AlF$_3$ in the amorphous phase, reaction Al* + 3 F* + 2 HBr(g) → Al vacancy + AlFBr2(g) + 2 HF(g) at a top Al atom (originally bonded to 5 F), 1.39 nm² surface cell by rev-vdW-DF2//r2SCAN+rVV10 (remark: r2SCAN+rVV10 missed its lab check on which materials etch; one site of one small amorphous model) -> overall reaction energy per atom removed 4.18 eV
amorphous HfO2 with 6.7 F per nm², reaction Hf* + 4 F* + 4 Ga(NMe2)3(g) → Hf vacancy + Hf(NMe2)4(g) + 4 GaF(NMe2)2(g) at a top Hf atom (originally bonded to 5 F and 1 O), 1.19 nm² cell by HSE06-D3(BJ)//r2SCAN+rVV10 (remark: r2SCAN+rVV10 missed its lab check on which materials etch; one patch of a glass that a learned potential made; the surface is metastable, as it has a lower form) -> overall reaction energy per atom removed 5.75 eV
amorphous HfF4, reaction Hf* + 4 F* + 4 HBr(g) → Hf vacancy + HfBr4(g) + 4 HF(g) at a top Hf atom (originally bonded to 6 F), 1.39 nm² cell by ωB97M-V//r2SCAN+rVV10 (remark: r2SCAN+rVV10 missed its lab check on which materials etch; one site of one small amorphous model) -> overall reaction energy per atom removed 3.82 eV
HfF$_4$ (100) surface, reaction Hf* + 4 F* + 2 SiBr4(g) → Hf vacancy + HfF2Br2(g) + 2 SiFBr3(g) at a top Hf atom (originally bonded to 6 F), 1.52 nm² surface cell by rev-vdW-DF2//r2SCAN+rVV10 (remark: r2SCAN+rVV10 missed its lab check on which materials etch) -> overall reaction energy per atom removed 2.17 eV
clean amorphous Al$_2$O$_3$ surface, reaction Al* + 3 HCl(g) + CO(g) → Al vacancy holding 3 H + AlCl3(CO)(g) at a top Al atom (originally bonded to 3 O), 1.11 nm² surface cell by HSE06-D3(BJ)//r2SCAN+rVV10 (remark: not checked against measurements; one patch of a glass that a learned potential made) -> overall reaction energy per atom removed -2.60 eV
fluorinated β-Ga$_2$O$_3$(010) with 11.6 F/nm², reaction Ga* + 3 F* + 2 NH3(g) → Ga vacancy + GaF3(NH3)2(g) at a top Ga atom (originally bonded to 3 F and 2 O), 1.37 nm² surface cell by HSE06-D3(BJ)//r2SCAN+rVV10 (remark: not checked against measurements; the surface is metastable, as it has a lower form) -> overall reaction energy per atom removed 1.78 eV
β-ZrF4(-111), reaction Zr* + 4 F* + 2 Si(CH3)3(OCH3)(g) → Zr vacancy + ZrF2(OCH3)2(g) + 2 SiF(CH3)3(g) at a top Zr atom (originally bonded to 6 F), 1.80 nm² cell by ωB97M-V//r2SCAN+rVV10 (remark: r2SCAN+rVV10 missed its lab check on which materials etch) -> overall reaction energy per atom removed 2.50 eV
fluorinated m-HfO$_2$($\bar{1}$11), F areal density 18.3 × 10¹⁴ cm⁻², reaction Hf* + 4 F* + 4 Hhfac(g) → Hf vacancy + Hf(hfac)4(g) + 4 HF(g) at a top Hf atom (originally bonded to already come out onto the surface, 6.3 Å from its site, and has 6 F), rebuilt surface structure, A$_{cell}$ = 1.31 nm² by ωB97M-V//r2SCAN+rVV10 (remark: r2SCAN+rVV10 missed its lab check on which materials etch; the surface has many rebuilt forms, and lower ones may exist; the surface is metastable, as it has a lower form) -> overall reaction energy per atom removed 1.97 eV